Relaxed structures from a DFT study of these cases, among others:
- the reaction HCl(g) → HCl(surface, split or whole) on initially bare monoclinic WO3(001), after adsorbing 0.9 HCl per nm²
- the reaction HCl(g) → HCl(surface, split or whole) on initially bare monoclinic WO3(001), after adsorbing 1.8 HCl per nm²
- the removal of one surface atom as WO2Cl2(g) on initially bare monoclinic WO3(001), after adsorbing 1.8 HCl per nm²
- the removal of one surface atom as H2O(g) on initially bare monoclinic WO3(001), after adsorbing 1.8 HCl per nm²
- the reaction HCl(g) → HCl(surface, split or whole) on initially bare monoclinic WO3(001), after adsorbing 2.8 HCl per nm²
- the removal of one surface atom as WO2Cl2(g) on initially bare monoclinic WO3(001), after adsorbing 2.8 HCl per nm²
- the removal of one surface atom as H2O(g) on initially bare monoclinic WO3(001), after adsorbing 2.8 HCl per nm²
- the reaction HCl(g) → HCl(surface, split or whole) on initially bare monoclinic WO3(001), after adsorbing 3.7 HCl per nm²

They can include metastable forms and reference structures, such as a clean host or a free molecule. Learned potentials proposed many of the starting structures, and made any amorphous part.

The surface at one coverage (ClHO96W32), relaxed in r2SCAN+rVV10 with the first 64 atoms held:
130
Lattice="10.4162 0 0 -0.0416 10.4161 0 0 0 35" pbc="T T F"
O 4.424 1.112 2
O 9.318 1.441 2.007
O 9.612 6.32 2
O 4.089 6.649 2.007
W 4.149 1.048 3.661
W 9.277 1.123 3.662
O 8.126 4.812 3.746
O 2.88 4.854 3.699
W 4.048 6.331 3.662
W 9.336 6.256 3.661
O 2.897 10.02 3.746
O 8.067 10.062 3.699
O 2.665 2.281 3.782
O 5.561 5.127 3.781
O 7.852 7.489 3.782
O 0.332 10.335 3.781
O 7.856 2.3 4.171
O 0.109 2.528 4.24
O 5.28 2.561 4.194
O 0.368 5.108 4.168
O 2.628 7.508 4.171
O 5.297 7.737 4.24
O 0.051 7.769 4.194
O 5.555 10.316 4.168
W 1.564 3.659 4.407
W 6.673 3.763 4.408
W 6.751 8.867 4.407
W 1.444 8.971 4.408
O 9.296 0.739 5.964
O 3.805 1.02 5.976
O 4.067 5.947 5.964
O 8.992 6.228 5.976
O 1.916 3.687 6.095
O 6.723 4.072 6.104
O 7.103 8.895 6.095
O 1.494 9.28 6.104
W 4.215 0.994 7.665
W 9.344 1.102 7.664
O 0.459 2.131 7.727
O 5.624 2.179 7.667
O 8.207 2.538 7.728
O 0.05 4.708 7.725
W 9.402 6.202 7.665
W 4.115 6.31 7.664
O 5.646 7.339 7.727
O 0.395 7.387 7.667
O 2.979 7.746 7.728
O 5.237 9.916 7.725
O 3.039 2.491 8.233
O 5.211 4.751 8.222
O 2.626 5.152 8.223
O 8.226 7.699 8.233
O -0.018 9.959 8.222
O 7.813 10.36 8.223
W 1.601 3.622 8.293
W 6.707 3.693 8.293
O 7.883 5.107 8.284
W 6.788 8.83 8.293
W 1.478 8.902 8.293
O 2.654 10.315 8.284
O 4.554 1.029 9.857
O 9.432 1.367 9.868
O 9.741 6.237 9.857
O 4.203 6.575 9.868
O 6.733 3.245 9.974
O 1.2 3.601 9.986
O 1.512 8.458 9.98
O 6.389 8.804 9.985
W 9.471 0.917 11.546
W 4.141 0.995 11.548
W 9.316 6.186 11.545
O 8.264 9.917 11.545
O 2.718 2.143 11.588
O 3.064 4.737 11.589
O 8.323 4.653 11.575
O 5.75 5.09 11.624
W 4.253 6.132 11.569
O 7.902 7.337 11.604
O 3.094 9.886 11.611
O 0.527 10.301 11.584
O 7.96 2.062 12.113
O 5.288 2.507 12.131
O 0.477 5.135 12.128
O 2.732 7.316 12.123
O 0.058 7.708 12.114
W 1.577 8.715 12.145
O 5.682 10.356 12.102
O 0.115 2.45 12.153
W 6.827 3.497 12.171
W 1.527 3.627 12.165
O 5.319 7.675 12.167
W 6.724 8.851 12.171
O 9.508 0.516 13.725
O 3.849 0.943 13.725
O 8.979 6.123 13.716
O 4.267 5.836 13.77
O 1.919 3.534 13.851
O 6.937 3.887 13.861
O 7.143 8.85 13.857
O 1.601 9.133 13.861
W 9.541 0.801 15.429
W 4.228 1.026 15.409
W 9.379 6.197 15.395
O 5.716 2.071 15.5
W 4.352 6.023 15.52
O 0.44 7.269 15.464
O 3.087 7.621 15.451
O 8.39 2.323 15.64
O 5.723 7.285 15.585
O 0.513 1.996 15.698
O 0.106 4.684 15.657
O 5.307 9.935 15.746
O 2.756 5.014 15.89
W 1.752 8.713 15.944
O 5.414 4.614 15.954
O 8.31 7.572 16.025
O 3.14 2.364 16.054
W 6.996 3.475 16.142
W 1.588 3.595 16.136
O 0.133 9.821 16.063
O 2.779 10.224 16.065
O 7.997 10.255 16.08
O 8.061 4.995 16.173
W 6.78 8.793 16.169
O 1.802 8.207 17.683
O 6.872 3.117 17.785
O 1.394 3.596 17.812
O 6.566 8.697 17.835
Cl 4.122 6.503 17.981
H 2.545 7.575 17.986

The surface at one coverage (ClHO96W32), relaxed in r2SCAN+rVV10 with the first 64 atoms held:
130
Lattice="10.4162 0 0 -0.0416 10.4161 0 0 0 35" pbc="T T F"
O 4.424 1.112 2
O 9.318 1.441 2.007
O 9.612 6.32 2
O 4.089 6.649 2.007
W 4.149 1.048 3.661
W 9.277 1.123 3.662
O 8.126 4.812 3.746
O 2.88 4.854 3.699
W 4.048 6.331 3.662
W 9.336 6.256 3.661
O 2.897 10.02 3.746
O 8.067 10.062 3.699
O 2.665 2.281 3.782
O 5.561 5.127 3.781
O 7.852 7.489 3.782
O 0.332 10.335 3.781
O 7.856 2.3 4.171
O 0.109 2.528 4.24
O 5.28 2.561 4.194
O 0.368 5.108 4.168
O 2.628 7.508 4.171
O 5.297 7.737 4.24
O 0.051 7.769 4.194
O 5.555 10.316 4.168
W 1.564 3.659 4.407
W 6.673 3.763 4.408
W 6.751 8.867 4.407
W 1.444 8.971 4.408
O 9.296 0.739 5.964
O 3.805 1.02 5.976
O 4.067 5.947 5.964
O 8.992 6.228 5.976
O 1.916 3.687 6.095
O 6.723 4.072 6.104
O 7.103 8.895 6.095
O 1.494 9.28 6.104
W 4.215 0.994 7.665
W 9.344 1.102 7.664
O 0.459 2.131 7.727
O 5.624 2.179 7.667
O 8.207 2.538 7.728
O 0.05 4.708 7.725
W 9.402 6.202 7.665
W 4.115 6.31 7.664
O 5.646 7.339 7.727
O 0.395 7.387 7.667
O 2.979 7.746 7.728
O 5.237 9.916 7.725
O 3.039 2.491 8.233
O 5.211 4.751 8.222
O 2.626 5.152 8.223
O 8.226 7.699 8.233
O -0.018 9.959 8.222
O 7.813 10.36 8.223
W 1.601 3.622 8.293
W 6.707 3.693 8.293
O 7.883 5.107 8.284
W 6.788 8.83 8.293
W 1.478 8.902 8.293
O 2.654 10.315 8.284
O 4.554 1.029 9.857
O 9.432 1.367 9.868
O 9.741 6.237 9.857
O 4.203 6.575 9.868
O 6.736 3.248 9.975
O 1.202 3.585 9.987
O 1.507 8.46 9.978
O 6.392 8.789 9.987
W 9.463 0.912 11.548
W 4.153 0.979 11.549
O 3.068 4.714 11.544
W 4.238 6.118 11.547
O 8.254 9.922 11.544
O 2.724 2.128 11.611
O 8.326 4.665 11.603
O 5.75 5.084 11.612
W 9.344 6.182 11.558
O 7.922 7.338 11.638
O 3.096 9.874 11.598
O 0.518 10.291 11.62
O 7.97 2.082 12.111
O 5.292 2.491 12.129
O 0.499 5.125 12.108
O 2.745 7.293 12.116
O 0.075 7.699 12.138
O 5.678 10.337 12.095
O 0.133 2.439 12.186
W 6.819 3.504 12.175
W 1.54 3.61 12.176
O 5.322 7.647 12.183
W 1.595 8.714 12.174
W 6.723 8.825 12.176
O 9.442 0.532 13.72
O 3.842 0.899 13.74
O 4.232 5.733 13.722
O 9.058 6.093 13.764
O 1.972 3.591 13.86
O 6.882 3.883 13.871
O 7.114 8.843 13.868
O 1.676 9.108 13.876
W 9.511 0.843 15.416
W 4.211 0.969 15.426
W 4.291 6.041 15.419
W 9.416 6.176 15.46
O 0.45 7.306 15.48
O 0.489 2.029 15.633
O 5.66 2.075 15.551
O 8.329 2.316 15.646
O 0.167 4.677 15.626
O 5.656 7.253 15.647
O 3.095 7.527 15.628
O 5.323 9.913 15.717
O 5.371 4.668 16.039
O 8.266 7.57 15.956
O 0.143 9.872 16.015
O 3.102 2.326 16.052
O 2.814 5.024 16.103
O 8.05 4.97 16.134
W 1.698 8.707 16.1
O 7.998 10.24 16.113
W 6.928 3.497 16.156
W 1.61 3.573 16.16
W 6.807 8.784 16.174
O 2.825 10.177 16.174
O 6.86 3.153 17.807
O 1.326 3.493 17.82
O 1.55 8.288 17.758
O 6.57 8.666 17.84
H 0.442 7.19 18.189
Cl 9.885 6.275 18.259

The surface at one coverage (Cl2H2O96W32), relaxed in r2SCAN+rVV10 with the first 64 atoms held:
132
Lattice="10.4162 0 0 -0.0416 10.4161 0 0 0 35" pbc="T T F"
O 4.424 1.112 2
O 9.318 1.441 2.007
O 9.612 6.32 2
O 4.089 6.649 2.007
W 4.149 1.048 3.661
W 9.277 1.123 3.662
O 8.126 4.812 3.746
O 2.88 4.854 3.699
W 4.048 6.331 3.662
W 9.336 6.256 3.661
O 2.897 10.02 3.746
O 8.067 10.062 3.699
O 2.665 2.281 3.782
O 5.561 5.127 3.781
O 7.852 7.489 3.782
O 0.332 10.335 3.781
O 7.856 2.3 4.171
O 0.109 2.528 4.24
O 5.28 2.561 4.194
O 0.368 5.108 4.168
O 2.628 7.508 4.171
O 5.297 7.737 4.24
O 0.051 7.769 4.194
O 5.555 10.316 4.168
W 1.564 3.659 4.407
W 6.673 3.763 4.408
W 6.751 8.867 4.407
W 1.444 8.971 4.408
O 9.296 0.739 5.964
O 3.805 1.02 5.976
O 4.067 5.947 5.964
O 8.992 6.228 5.976
O 1.916 3.687 6.095
O 6.723 4.072 6.104
O 7.103 8.895 6.095
O 1.494 9.28 6.104
W 4.215 0.994 7.665
W 9.344 1.102 7.664
O 0.459 2.131 7.727
O 5.624 2.179 7.667
O 8.207 2.538 7.728
O 0.05 4.708 7.725
W 9.402 6.202 7.665
W 4.115 6.31 7.664
O 5.646 7.339 7.727
O 0.395 7.387 7.667
O 2.979 7.746 7.728
O 5.237 9.916 7.725
O 3.039 2.491 8.233
O 5.211 4.751 8.222
O 2.626 5.152 8.223
O 8.226 7.699 8.233
O -0.018 9.959 8.222
O 7.813 10.36 8.223
W 1.601 3.622 8.293
W 6.707 3.693 8.293
O 7.883 5.107 8.284
W 6.788 8.83 8.293
W 1.478 8.902 8.293
O 2.654 10.315 8.284
O 4.554 1.029 9.857
O 9.432 1.367 9.868
O 9.741 6.237 9.857
O 4.203 6.575 9.868
O 6.73 3.246 9.972
O 1.195 3.595 9.995
O 1.506 8.45 9.972
O 6.371 8.794 9.98
W 9.445 0.884 11.537
W 4.145 0.985 11.546
O 8.254 9.889 11.478
O 2.708 2.127 11.567
O 3.065 4.713 11.556
O 8.331 4.651 11.581
O 5.749 5.091 11.638
W 4.237 6.124 11.576
W 9.31 6.195 11.557
O 7.891 7.325 11.601
O 3.1 9.877 11.585
O 0.518 10.292 11.573
O 7.952 2.05 12.074
O 5.28 2.506 12.123
W 1.516 3.605 12.1
O 0.497 5.11 12.115
O 2.731 7.304 12.106
O 0.06 7.697 12.125
W 1.581 8.718 12.148
O 5.684 10.36 12.092
O 0.121 2.442 12.156
W 6.823 3.494 12.16
O 5.317 7.672 12.183
W 6.712 8.845 12.158
O 9.425 0.483 13.665
O 3.835 0.933 13.723
O 9.021 6.118 13.732
O 1.972 3.51 13.828
O 4.226 5.832 13.76
O 7.172 8.893 13.829
O 1.647 9.176 13.831
O 6.955 3.839 13.852
O 0.496 7.28 15.323
W 9.561 0.808 15.362
W 4.199 0.986 15.412
W 9.389 6.268 15.437
O 0.545 1.978 15.478
O 0.146 4.612 15.486
W 4.444 6.111 15.51
O 5.828 7.277 15.483
O 3.157 7.626 15.468
O 5.696 2.018 15.57
O 8.402 2.318 15.654
O 5.291 9.884 15.672
W 1.627 3.629 15.807
O 2.74 5.004 15.841
O 5.437 4.599 15.864
O 8.338 7.659 15.933
O 3.115 2.376 15.996
W 1.762 8.671 16.007
O 0.117 9.839 15.982
W 6.992 3.48 16.125
O 8.088 4.988 16.11
W 6.802 8.866 16.138
O 7.984 10.296 16.106
O 2.806 10.221 16.159
O 9.983 6.25 17.616
O 1.562 8.17 17.628
O 6.881 3.183 17.784
H 0.296 6.873 17.831
O 6.555 8.686 17.795
Cl 4.203 6.349 17.876
H 10.225 5.393 18.001
Cl 1.222 3.488 18.073

The surface at one coverage (Cl2H2O96W32), relaxed in r2SCAN+rVV10 with the first 64 atoms held:
132
Lattice="10.4162 0 0 -0.0416 10.4161 0 0 0 35" pbc="T T F"
O 4.424 1.112 2
O 9.318 1.441 2.007
O 9.612 6.32 2
O 4.089 6.649 2.007
W 4.149 1.048 3.661
W 9.277 1.123 3.662
O 8.126 4.812 3.746
O 2.88 4.854 3.699
W 4.048 6.331 3.662
W 9.336 6.256 3.661
O 2.897 10.02 3.746
O 8.067 10.062 3.699
O 2.665 2.281 3.782
O 5.561 5.127 3.781
O 7.852 7.489 3.782
O 0.332 10.335 3.781
O 7.856 2.3 4.171
O 0.109 2.528 4.24
O 5.28 2.561 4.194
O 0.368 5.108 4.168
O 2.628 7.508 4.171
O 5.297 7.737 4.24
O 0.051 7.769 4.194
O 5.555 10.316 4.168
W 1.564 3.659 4.407
W 6.673 3.763 4.408
W 6.751 8.867 4.407
W 1.444 8.971 4.408
O 9.296 0.739 5.964
O 3.805 1.02 5.976
O 4.067 5.947 5.964
O 8.992 6.228 5.976
O 1.916 3.687 6.095
O 6.723 4.072 6.104
O 7.103 8.895 6.095
O 1.494 9.28 6.104
W 4.215 0.994 7.665
W 9.344 1.102 7.664
O 0.459 2.131 7.727
O 5.624 2.179 7.667
O 8.207 2.538 7.728
O 0.05 4.708 7.725
W 9.402 6.202 7.665
W 4.115 6.31 7.664
O 5.646 7.339 7.727
O 0.395 7.387 7.667
O 2.979 7.746 7.728
O 5.237 9.916 7.725
O 3.039 2.491 8.233
O 5.211 4.751 8.222
O 2.626 5.152 8.223
O 8.226 7.699 8.233
O -0.018 9.959 8.222
O 7.813 10.36 8.223
W 1.601 3.622 8.293
W 6.707 3.693 8.293
O 7.883 5.107 8.284
W 6.788 8.83 8.293
W 1.478 8.902 8.293
O 2.654 10.315 8.284
O 4.554 1.029 9.857
O 9.432 1.367 9.868
O 9.741 6.237 9.857
O 4.203 6.575 9.868
O 6.744 3.245 9.974
O 1.19 3.581 9.984
O 1.511 8.45 9.97
O 6.389 8.789 9.995
W 4.132 0.984 11.54
O 3.082 4.681 11.489
W 4.215 6.098 11.541
O 8.256 9.916 11.525
W 9.466 0.902 11.558
O 2.691 2.096 11.562
O 8.33 4.671 11.631
O 5.748 5.096 11.592
W 9.349 6.193 11.577
O 7.915 7.339 11.616
O 3.115 9.847 11.567
O 0.529 10.302 11.601
O 7.962 2.088 12.116
O 5.274 2.49 12.073
W 6.807 3.503 12.139
O 0.527 5.125 12.101
O 2.739 7.272 12.104
O 0.079 7.716 12.111
W 6.71 8.819 12.121
O 5.694 10.33 12.083
O 0.132 2.446 12.208
W 1.54 3.604 12.154
O 5.324 7.654 12.176
W 1.608 8.72 12.16
O 9.444 0.519 13.711
O 3.844 0.9 13.684
O 4.188 5.737 13.711
O 2.09 3.586 13.81
O 6.759 3.885 13.834
O 9.149 6.15 13.754
O 1.706 9.133 13.845
O 7.134 8.824 13.852
W 4.275 0.856 15.36
W 9.545 1 15.392
O 0.623 2.014 15.377
O 8.32 2.373 15.358
O 0.256 4.573 15.405
W 4.284 6.125 15.396
O 0.557 7.289 15.444
O 5.681 2.022 15.544
W 9.61 6.04 15.473
O 5.76 7.193 15.501
O 5.34 9.816 15.508
O 3.155 7.544 15.65
O 8.014 4.971 15.882
O 8.349 7.63 15.858
W 6.981 8.746 15.886
W 6.87 3.56 16.032
O 0.133 9.897 16.01
O 7.94 10.258 16.004
O 3.195 2.31 16.05
W 1.782 3.505 16.062
O 5.343 4.673 16.111
O 2.827 5.021 16.128
W 1.614 8.766 16.13
O 2.861 10.196 16.132
O 9.499 1.506 17.607
O 7.11 3.097 17.661
O 1.237 3.334 17.669
O 1.59 8.397 17.773
H 8.685 1.98 17.866
H 10.241 2.079 17.884
Cl 9.741 6.096 17.863
Cl 6.454 8.58 18.082

The surface at one coverage (Cl3H3O96W32), relaxed in r2SCAN+rVV10 with the first 64 atoms held:
134
Lattice="10.4162 0 0 -0.0416 10.4161 0 0 0 35" pbc="T T F"
O 4.424 1.112 2
O 9.318 1.441 2.007
O 9.612 6.32 2
O 4.089 6.649 2.007
W 4.149 1.048 3.661
W 9.277 1.123 3.662
O 8.126 4.812 3.746
O 2.88 4.854 3.699
W 4.048 6.331 3.662
W 9.336 6.256 3.661
O 2.897 10.02 3.746
O 8.067 10.062 3.699
O 2.665 2.281 3.782
O 5.561 5.127 3.781
O 7.852 7.489 3.782
O 0.332 10.335 3.781
O 7.856 2.3 4.171
O 0.109 2.528 4.24
O 5.28 2.561 4.194
O 0.368 5.108 4.168
O 2.628 7.508 4.171
O 5.297 7.737 4.24
O 0.051 7.769 4.194
O 5.555 10.316 4.168
W 1.564 3.659 4.407
W 6.673 3.763 4.408
W 6.751 8.867 4.407
W 1.444 8.971 4.408
O 9.296 0.739 5.964
O 3.805 1.02 5.976
O 4.067 5.947 5.964
O 8.992 6.228 5.976
O 1.916 3.687 6.095
O 6.723 4.072 6.104
O 7.103 8.895 6.095
O 1.494 9.28 6.104
W 4.215 0.994 7.665
W 9.344 1.102 7.664
O 0.459 2.131 7.727
O 5.624 2.179 7.667
O 8.207 2.538 7.728
O 0.05 4.708 7.725
W 9.402 6.202 7.665
W 4.115 6.31 7.664
O 5.646 7.339 7.727
O 0.395 7.387 7.667
O 2.979 7.746 7.728
O 5.237 9.916 7.725
O 3.039 2.491 8.233
O 5.211 4.751 8.222
O 2.626 5.152 8.223
O 8.226 7.699 8.233
O -0.018 9.959 8.222
O 7.813 10.36 8.223
W 1.601 3.622 8.293
W 6.707 3.693 8.293
O 7.883 5.107 8.284
W 6.788 8.83 8.293
W 1.478 8.902 8.293
O 2.654 10.315 8.284
O 4.554 1.029 9.857
O 9.432 1.367 9.868
O 9.741 6.237 9.857
O 4.203 6.575 9.868
O 6.743 3.24 9.976
O 1.188 3.59 9.981
O 1.512 8.439 9.969
O 6.391 8.803 9.992
W 4.114 0.977 11.536
O 2.684 2.095 11.544
O 3.087 4.689 11.502
O 3.117 9.838 11.543
W 9.491 0.906 11.565
O 8.331 4.658 11.605
O 5.765 5.1 11.57
W 4.234 6.1 11.552
W 9.334 6.188 11.575
O 7.905 7.335 11.602
O 8.27 9.919 11.553
O 0.539 10.305 11.557
O 7.944 2.085 12.112
O 5.267 2.511 12.072
W 6.804 3.49 12.113
W 1.541 3.617 12.145
O 0.526 5.134 12.106
O 2.73 7.273 12.131
O 0.067 7.723 12.105
O 5.31 7.68 12.13
W 1.599 8.707 12.136
W 6.706 8.836 12.098
O 5.698 10.35 12.072
O 0.122 2.46 12.183
O 9.495 0.583 13.737
O 3.852 0.9 13.658
O 4.289 5.789 13.705
O 9.129 6.128 13.731
O 2.09 3.556 13.791
O 6.791 3.901 13.831
O 7.092 8.8 13.83
O 1.653 9.213 13.803
W 4.315 0.902 15.331
O 0.606 7.282 15.331
O 3.155 7.694 15.315
W 9.527 1.06 15.446
O 5.736 2.043 15.399
O 8.38 2.457 15.358
O 0.249 4.562 15.411
W 9.675 6.071 15.434
W 4.209 6.242 15.4
O 0.67 2.011 15.492
O 5.785 7.219 15.561
O 5.316 9.841 15.564
O 8.402 7.669 15.816
W 6.998 8.733 15.847
W 6.838 3.673 15.884
O 7.995 5.032 15.865
O 2.79 5.093 15.942
O 7.902 10.278 15.855
O 5.344 4.659 16.046
W 1.623 8.849 16.004
O 0.107 9.851 16.006
O 3.278 2.363 16.079
W 1.806 3.499 16.079
O 2.818 10.28 16.067
O 7.048 3.084 17.593
O 4.124 6.63 17.636
O 1.788 8.276 17.605
O 1.408 3.517 17.716
Cl 9.759 6.15 17.81
Cl 9.362 1.316 17.919
H 7.815 2.501 17.892
H 3.282 7.057 17.893
H 4.838 7.201 17.967
Cl 6.604 8.669 18.112

The surface at one coverage (Cl4H4O96W32), relaxed in r2SCAN+rVV10 with the first 64 atoms held:
136
Lattice="10.4162 0 0 -0.0416 10.4161 0 0 0 35" pbc="T T F"
O 4.424 1.112 2
O 9.318 1.441 2.007
O 9.612 6.32 2
O 4.089 6.649 2.007
W 4.149 1.048 3.661
W 9.277 1.123 3.662
O 8.126 4.812 3.746
O 2.88 4.854 3.699
W 4.048 6.331 3.662
W 9.336 6.256 3.661
O 2.897 10.02 3.746
O 8.067 10.062 3.699
O 2.665 2.281 3.782
O 5.561 5.127 3.781
O 7.852 7.489 3.782
O 0.332 10.335 3.781
O 7.856 2.3 4.171
O 0.109 2.528 4.24
O 5.28 2.561 4.194
O 0.368 5.108 4.168
O 2.628 7.508 4.171
O 5.297 7.737 4.24
O 0.051 7.769 4.194
O 5.555 10.316 4.168
W 1.564 3.659 4.407
W 6.673 3.763 4.408
W 6.751 8.867 4.407
W 1.444 8.971 4.408
O 9.296 0.739 5.964
O 3.805 1.02 5.976
O 4.067 5.947 5.964
O 8.992 6.228 5.976
O 1.916 3.687 6.095
O 6.723 4.072 6.104
O 7.103 8.895 6.095
O 1.494 9.28 6.104
W 4.215 0.994 7.665
W 9.344 1.102 7.664
O 0.459 2.131 7.727
O 5.624 2.179 7.667
O 8.207 2.538 7.728
O 0.05 4.708 7.725
W 9.402 6.202 7.665
W 4.115 6.31 7.664
O 5.646 7.339 7.727
O 0.395 7.387 7.667
O 2.979 7.746 7.728
O 5.237 9.916 7.725
O 3.039 2.491 8.233
O 5.211 4.751 8.222
O 2.626 5.152 8.223
O 8.226 7.699 8.233
O -0.018 9.959 8.222
O 7.813 10.36 8.223
W 1.601 3.622 8.293
W 6.707 3.693 8.293
O 7.883 5.107 8.284
W 6.788 8.83 8.293
W 1.478 8.902 8.293
O 2.654 10.315 8.284
O 4.554 1.029 9.857
O 9.432 1.367 9.868
O 9.741 6.237 9.857
O 4.203 6.575 9.868
O 6.733 3.226 9.97
O 1.18 3.581 9.983
O 1.504 8.434 9.97
O 6.368 8.789 9.983
O 8.345 4.625 11.545
O 3.086 4.675 11.468
O 3.116 9.833 11.545
O 8.274 9.883 11.468
W 9.468 0.871 11.555
W 4.119 0.964 11.56
O 2.693 2.093 11.559
O 5.772 5.09 11.558
W 4.239 6.079 11.555
W 9.306 6.173 11.56
O 7.88 7.301 11.559
O 0.543 10.299 11.558
O 7.94 2.057 12.083
O 5.279 2.51 12.098
W 6.816 3.477 12.094
W 1.521 3.612 12.095
O 0.525 5.132 12.074
O 2.711 7.264 12.082
O 0.05 7.718 12.098
W 1.587 8.685 12.094
W 6.708 8.82 12.095
O 5.712 10.34 12.074
O 0.127 2.457 12.168
O 5.314 7.665 12.168
O 9.432 0.561 13.676
O 3.897 0.885 13.696
O 4.204 5.769 13.676
O 9.085 6.093 13.696
O 2.051 3.603 13.776
O 6.897 3.947 13.79
O 7.238 8.811 13.776
O 1.668 9.155 13.79
O 5.867 2.015 15.249
O 0.638 7.223 15.249
O 0.691 1.982 15.318
O 8.431 2.489 15.333
O 0.203 4.537 15.338
O 5.878 7.189 15.318
O 3.202 7.697 15.333
O 5.39 9.745 15.338
W 4.486 0.863 15.377
W 9.548 1.077 15.378
W 9.673 6.072 15.377
W 4.319 6.285 15.378
O 3.294 2.44 15.813
W 1.881 3.531 15.839
W 6.875 3.669 15.84
O 5.339 4.594 15.817
O 8.482 7.648 15.813
W 7.069 8.739 15.84
W 1.646 8.877 15.84
O 0.11 9.802 15.817
O 2.754 5.091 15.925
O 7.941 10.299 15.925
O 8.023 5.029 15.986
O 2.794 10.238 15.987
O 6.829 3.042 17.543
O 1.6 8.25 17.543
O 1.332 3.33 17.556
O 6.52 8.538 17.556
Cl 4.783 0.932 17.831
Cl 9.647 1.295 17.843
Cl 9.97 6.14 17.831
Cl 4.418 6.503 17.843
H 6.217 2.312 17.857
H 0.626 2.686 17.866
H 0.988 7.52 17.857
H 5.814 7.894 17.866

The surface at one coverage (Cl4H4O96W32), relaxed in r2SCAN+rVV10 with the first 64 atoms held:
136
Lattice="10.4162 0 0 -0.0416 10.4161 0 0 0 35" pbc="T T F"
O 4.424 1.112 2
O 9.318 1.441 2.007
O 9.612 6.32 2
O 4.089 6.649 2.007
W 4.149 1.048 3.661
W 9.277 1.123 3.662
O 8.126 4.812 3.746
O 2.88 4.854 3.699
W 4.048 6.331 3.662
W 9.336 6.256 3.661
O 2.897 10.02 3.746
O 8.067 10.062 3.699
O 2.665 2.281 3.782
O 5.561 5.127 3.781
O 7.852 7.489 3.782
O 0.332 10.335 3.781
O 7.856 2.3 4.171
O 0.109 2.528 4.24
O 5.28 2.561 4.194
O 0.368 5.108 4.168
O 2.628 7.508 4.171
O 5.297 7.737 4.24
O 0.051 7.769 4.194
O 5.555 10.316 4.168
W 1.564 3.659 4.407
W 6.673 3.763 4.408
W 6.751 8.867 4.407
W 1.444 8.971 4.408
O 9.296 0.739 5.964
O 3.805 1.02 5.976
O 4.067 5.947 5.964
O 8.992 6.228 5.976
O 1.916 3.687 6.095
O 6.723 4.072 6.104
O 7.103 8.895 6.095
O 1.494 9.28 6.104
W 4.215 0.994 7.665
W 9.344 1.102 7.664
O 0.459 2.131 7.727
O 5.624 2.179 7.667
O 8.207 2.538 7.728
O 0.05 4.708 7.725
W 9.402 6.202 7.665
W 4.115 6.31 7.664
O 5.646 7.339 7.727
O 0.395 7.387 7.667
O 2.979 7.746 7.728
O 5.237 9.916 7.725
O 3.039 2.491 8.233
O 5.211 4.751 8.222
O 2.626 5.152 8.223
O 8.226 7.699 8.233
O -0.018 9.959 8.222
O 7.813 10.36 8.223
W 1.601 3.622 8.293
W 6.707 3.693 8.293
O 7.883 5.107 8.284
W 6.788 8.83 8.293
W 1.478 8.902 8.293
O 2.654 10.315 8.284
O 4.554 1.029 9.857
O 9.432 1.367 9.868
O 9.741 6.237 9.857
O 4.203 6.575 9.868
O 6.735 3.243 9.979
O 1.186 3.61 9.98
O 1.506 8.451 9.979
O 6.373 8.818 9.98
O 2.687 2.107 11.533
O 3.083 4.7 11.523
O 7.874 7.315 11.533
O 8.27 9.908 11.523
W 9.481 0.901 11.568
W 4.11 0.987 11.551
O 8.339 4.641 11.586
O 5.773 5.105 11.573
W 4.252 6.109 11.568
W 9.297 6.195 11.551
O 3.11 9.849 11.586
O 0.544 10.313 11.573
O 7.918 2.071 12.074
O 0.104 2.485 12.124
O 5.264 2.53 12.085
W 6.806 3.487 12.088
W 1.518 3.64 12.122
O 0.503 5.155 12.127
O 2.689 7.279 12.074
O 0.035 7.739 12.085
O 5.292 7.693 12.124
W 1.577 8.695 12.088
W 6.705 8.848 12.122
O 5.69 10.364 12.127
O 9.442 0.671 13.695
O 3.849 0.994 13.707
O 4.213 5.879 13.695
O 9.036 6.202 13.707
O 2.015 3.513 13.785
O 6.863 3.923 13.813
O 7.202 8.721 13.785
O 1.635 9.131 13.813
O 0.089 4.577 15.33
O 5.276 9.785 15.33
W 4.364 0.888 15.382
O 5.787 2.031 15.388
O 8.336 2.517 15.442
W 9.551 6.096 15.382
O 0.558 7.239 15.388
O 3.107 7.725 15.442
W 9.279 0.966 15.456
O 0.581 1.962 15.478
W 4.05 6.174 15.456
O 5.768 7.17 15.478
O 2.631 5.066 15.742
O 7.818 10.274 15.742
W 6.794 3.684 15.816
O 5.265 4.574 15.787
W 1.565 8.892 15.816
O 0.036 9.782 15.787
W 1.67 3.356 15.96
O 7.922 5.069 15.962
W 6.857 8.564 15.96
O 2.693 10.277 15.962
O 3.227 2.388 16.082
O 8.414 7.596 16.082
O 4.768 0.651 17.585
O 1.221 3.635 17.59
O 9.955 5.859 17.585
O 6.408 8.844 17.59
Cl 9.517 1.089 17.843
H 0.122 5.092 17.786
Cl 4.288 6.297 17.843
H 5.309 10.3 17.786
H 5.148 1.425 18.027
Cl 6.772 3.165 18.039
H 10.335 6.633 18.027
Cl 1.543 8.373 18.039
